SnGe7 (Pm), neutral Sn vacancy (site 1 of 2), 32-atom cell
functional: hybrid DFT (HSE06)
electronic density of states near the Fermi level (within about 0.4 eV): 0.119 states/eV per atom

C2Hf2N3Zr3 (No. 8), neutral vacancy on the carbon sublattice (next to 6 Zr), 30-atom cell
functional: DFT (r2SCAN)
electronic density of states near the Fermi level (within about 0.4 eV): 0.280 states/eV per atom

Co2PtY5 (No. 69), zinc-on-cobalt substitution, 1 in 8
functional: hybrid DFT (HSE06)
electronic density of states near the Fermi level (within about 0.4 eV): 0.593 states/eV per atom

hexagonal Ge5Y3 (No. 190)
functional: HSE03
electronic density of states near the Fermi level (within about 0.4 eV): 0.261 states/eV per atom